DFT results

Bi2STeCl2 in P3m1, #156 / GAM (remark: doubtful: it includes the strain energy of another functional's geometry) / formation energy: -0.60 eV per atom
Fe3Ni3Pd2 in Cmmm, #65 / LAK (remark: doubtful: it includes the strain energy of another functional's geometry) / mixing energy relative to Fe3Pd5 and Fe3Ni5 in the Cmmm structure: 32.31 meV per atom
Co5Ga3 in Cmmm / PBEsol+DMFT / highest long-lived on-site d-electron moment in the paramagnetic (PM) phase: 1.712 Bohr magnetons / max. instantaneous d moment: 1.915 Bohr magnetons
MgZrSn in P4/nmm, #129 / r2SCAN+rVV10 / formation energy: -0.39 eV per atom
V10CuAu in C2/m, #12 / PET-OMAD-S (machine-learned potential) / polycrystalline shear modulus in the Voigt-Reuss-Hill approximation: 62.42 GPa / VRH Young's modulus: 167.8 GPa / maximum zone-centre vibrational frequency of the computational cell: 287.8 1/cm / mixing energy relative to V5Au and V5Cu in the Cmmm structure: 0.183 meV per atom / Voigt-Reuss-Hill Poisson ratio ν_VRH: 0.344 / vL (polycrystal): 5.693 km s⁻¹
PaO2 in Fm-3m, #225 / DFT (PBEsol) / formation energy: -3.64 eV per atom
CrSeBr in Pmmn, sheet, 2 layers / TASK / electron work function: 6.51 eV
Fe14CoPt in Pm-3m, #221 / GAM / DOS within ~0.4 eV of EF: 0.700 states/eV per atom / spin polarisation near the Fermi level: -62.08 % / largest on-site spin moment: 2.786 Bohr magnetons